{"formula": "bare InP(110)", "case": "surface In atom (bonded to 3 P, and to Cl of the adsorbate; 0.3 Å below the adsorbate-free surface's top heavy atom) beside the adsorbed product of the step TiCl4 → TiCl3* + Cl*, coverage 0.68 per nm²", "xc": "r2SCAN+rVV10", "remark": "the product may have lower forms", "d_min(In–P) [Å]": 2.51, "In-P bond length (max) [Å]": 2.70, "In–Cl bond length to the adsorbate [Å]": 2.38}